{"formula": "ordered Ge₀.₃₇₅Sn₀.₃₇₅Si₀.₂₅", "sg": "Cm, No. 8", "xc": "LDA", "remark": "doubtful: it includes the strain energy of another functional's geometry", "ΔE_mix vs. I-42m Ge₃Si₅ and I-42m Ge₃Sn₅ [meV/atom]": 33.28}
{"formula": "ordered Ge₀.₃₇₅Sn₀.₅Si₀.₁₂₅", "sg": "I-42m, No. 121", "xc": "rSCAN", "remark": "doubtful: it includes the strain energy of another functional's geometry", "ΔE_mix vs. I-42m Ge₃Si₅ and I-42m Ge₃Sn₅ [meV/atom]": 31.25}